{"compound": "tetragonal NaCa(BF₄)(SO₄)", "space_group": "I4̄m2", "method": "HSE06", "theoretical lowest direct bandgap [eV]": 7.91}
{"compound": "LiMgScTeO6", "space_group": "R3", "method": "r²SCAN", "minimum anti-site pair energy [eV]": -0.04}
{"compound": "tetragonal NiGa₄", "space_group": "I4/mmm", "system": "(105) slab, spin polarisation off", "method": "r²SCAN", "γ_surf [J m-2]": 0.9}
{"compound": "rhombohedral Co₃Rh₂Pd₄", "space_group": "R3̄m", "method": "r²SCAN", "E_f [eV per atom]": 0.0}